Cs12PbHg11Sb12Se36 (Cm) by HSEsol -> volume 32 Å³ per atom